Calculated properties

DFT (PBEsol) predicts that Ge solute substituting for Pt at the 60° dislocation with Burgers vector 1/2⟨110⟩ in platinum (Pt) in #225 (Burgers vector b = 1/2⟨110⟩, ξ = ⟨110⟩, glide on (111), linear defect density of 1 per 8.3 Å) has a distance from Ge to its nearest atom (at the core) of 2.42 Å, a Löwdin charge of Ge (at the core) of -0.29 e, a distance of its best site from the core's centre of 2.4 Å and an excess Voronoi volume of its best site in the clean core of 7.7 %. DFT (r2SCAN) predicts that an extra germanium atom in amorphous SiO2 with an OH content of one group per six Si atoms (charge +1 e, most stable site in each amorphous cell, cell-averaged) (remark: this method missed its lab check; the glass is a bond-switching model) has a distance from Ge to its nearest atom of 2.12 Å.